First-principles data

Task: estimate the r2SCAN ΔSCF result for Sn incorporated on the Si sublattice (SnSi) in β-Si3N4 (charge 0, atom: N with 3 Si at 1.75 to 1.76 Å, 3.0 Å from the defect) (remark: such values missed their lab check).
Answer: N 1s XPS chemical shift vs. the equivalent site in the defect-free crystal 0.24 eV, ΔEB(N 1s) relative to the perfect-crystal N site average 0.34 eV, N 1s initial-state CLS vs. the equivalent site in defect-free bulk 0.34 eV and ΔEB(N 1s) due to final-state effects (vs. the same site in the pristine host) -0.10 eV

Task: estimate the HSE06 ΔSCF on r2SCAN+rVV10 geometries result for an N atom (bonded to H, C and N) of intact adsorbed 1,2,4-triazole on dehydrated a-SiO2 (strained, exposed Si sites, 1.4 free OH nm⁻²) (coverage 0.69 × 10¹⁴ cm⁻²) (remark: not checked against measurements; one small patch, and a learned potential made the glass; the surface is metastable, as it has a lower form; less sure, as electrons probably drifted into a level that the hole pulls down).
Answer: core-level N 1s binding-energy shift (relative to N bonded to H, C and N in gaseous triazole) 1.53 eV

Q: What does r2SCAN ΔSCF on r2SCAN+rVV10 geometries give for an N atom (in NH2; bonded to 2 H, and to 2 Ru of the surface) of reacted NH (turned into NH2 (with H from the slab, on Ru)) on Ru(0001), with a full layer of H in fcc hollows (coverage 0.99 per nm²) (remark: not checked against measurements; other products may be lower)?
A: The ΔBE(N 1s) vs. N bonded to 3 H in gas-phase NH3, after adding the work function Φ of the adsorbate-free surface is -2.41 eV, the initial-state N 1s binding energy shift (vs. N bound to 3 H in gaseous NH3, work function of the adsorbate-free surface added) is 2.31 eV and the core-hole relaxation component of the nitrogen 1s binding energy shift relative to N bonded to 3 H in an isolated NH3 molecule, vacuum-aligned by adding the work function of the adsorbate-free slab is -4.72 eV.

Task: estimate the r2SCAN ΔSCF result for the N vacancy (VN) in Al1 N1 (charge -1, atom: N with 4 Al at 1.84 to 1.90 Å, 3.3 Å from the defect) (remark: such values missed their lab check; the ground state's spin is unsure).
Answer: N 1s BE shift vs. pristine crystal -1.02 eV, initial-state N 1s binding-energy shift with respect to the pristine crystal -0.81 eV and screening contribution to the N 1s binding-energy shift with respect to the pristine crystal -0.21 eV

Q: What does RPBE ΔSCF on r2SCAN+rVV10 geometries give for an N atom (bonded to N, and to Ir of the surface) of intact adsorbed N2 on p(2×2)-O/Ir(111) (0.25 ML, fcc hollow) (coverage 0.98 × 10¹⁴ cm⁻²) (remark: not checked against measurements)?
A: The N 1s core-level shift vs. N-bonded N in gaseous N2 (adsorbate-free surface work function added to the binding energy) is -3.81 eV.

Task: estimate the PBEsol ΔSCF on r2SCAN+rVV10 geometries result for an N atom (in C9H24HfN3O3; bonded to 2 C and Hf) of the adsorbed product of the step O-Hf(NEtMe)3* + O3 → O-Hf(NEtMe)2(NMeCHMe-OOOH)* (earlier: Hf(NEtMe)4 binds at O-H and loses NEtMe as HNEtMe) on monoclinic HfO2(-111) hydroxylated to 2.3 bridged and 2.3 terminal OH groups/nm² (coverage 0.76 × 10¹⁴ cm⁻²) (remark: not checked against measurements; the product may have lower forms).
Answer: N 1s BE shift with respect to N attached to 2 C and one Hf in gas-phase tetrakis(ethylmethylamino)hafnium -0.10 eV

Task: estimate the r2SCAN ΔSCF on r2SCAN+rVV10 geometries result for an N atom (in C6H18N3Si; bonded to 2 C and Si; N-C 1.47 to 1.48 Å, N-Si 1.79 Å) of reacted SiH(NMe2)3 (split into C6H18N3Si (on Si) and H (on Ni)) on clean NiSi(010) surface (indexed in Pnma with b as the shortest axis) (coverage 0.89 × 10¹⁴ cm⁻²) (remark: not checked against measurements; the thin slab distorts; the surface is metastable, as it has a lower form; other products may be lower).
Answer: work-function-corrected N 1s BE shift (adsorbate-free surface Φ added) relative to N coordinated to 2 C and one Si in tris(dimethylamino)silane (TDMAS) vapor 0.36 eV, initial-state part of the N 1s shift (relative to N bonded to 2 C and Si in gaseous SiH(NMe2)3, after adding the adsorbate-free surface's work function) 2.66 eV and final-state (screening) part of the N 1s shift (relative to N bonded to 2 C and Si in gaseous SiH(NMe2)3, after adding the adsorbate-free surface's work function) -2.30 eV

Task: estimate the r2SCAN ΔSCF on r2SCAN+rVV10 geometries result for an N atom (bonded to O and N, and to Rh of the surface) of intact adsorbed N2O on bare Rh(111) (coverage 1.01 per nm²) (remark: not checked against measurements; at best metastable, as a reacted form is lower).
Answer: core-level N 1s binding-energy shift (relative to N bonded to N and O in gaseous N2O, after adding the adsorbate-free surface's work function) -6.53 eV, initial-state part of the N 1s shift (relative to N bonded to N and O in gaseous N2O, after adding the adsorbate-free surface's work function) -0.78 eV and final-state (screening) part of the N 1s shift (relative to N bonded to N and O in gaseous N2O, after adding the adsorbate-free surface's work function) -5.75 eV

Q: What does r2SCAN ΔSCF give for a N substitutional complexed with a lattice vacancy (NSi–VSi) in Si (charge +1, atom: N with 3 Si at 1.84 Å, part of the defect) (remark: such values missed their lab check; one k-point can split like atoms by about 0.3 eV)?
A: The N 1s core-level binding energy shift relative to substitutional N on the Si site in charge state -1 is 0.84 eV, the N 1s initial-state CLS vs. N_Si (q = -1) is 0.65 eV and the final-state contribution to the N 1s core-level shift relative to N on the Si site in charge state -1 is 0.19 eV.

Q: What does HSE06 ΔSCF give for an N atom (bonded to 3 Si at 1.71 to 1.84 Å; 5.7 Å into the amorphous Si3N4 from the interface at the metal face (0001) of Al0.25Ga0.75N) in a stack of Si3N4 on polar-face Al0.25Ga0.75N (remark: atoms' shifts narrowly missed their lab check; one small model of the interface; includes this model's interface dipole)?
A: The N 1s BE shift (reference: mean peak position inside the Al0.25Ga0.75N) is 0.22 eV.

Task: estimate the HSE06 ΔSCF on r2SCAN geometries result for Cu on B's site in BN in F-43m (charge -2, atom: N with 3 B at 1.48 Å and 1 Cu at 1.83 Å, 1.8 Å from the defect) (remark: such values missed their lab check).
Answer: N 1s BE shift vs. pristine crystal -2.89 eV

Task: estimate the HSE06 ΔSCF result for an N atom (bonded to 4 Si at 1.76 to 1.98 Å; 1.9 Å from the defect's centre; 3.5 Å into the amorphous Si3N4 from the interface) at a Si dangling bond (backed by two N and one O) (charge +1; 1.9 Å into the amorphous Si3N4 from the interface) in a stack of SiO2 on Si3N4 (remark: atoms' shifts narrowly missed their lab check; one small model of the interface).
Answer: change in the same atom's N 1s binding energy on introducing the defect 1.85 eV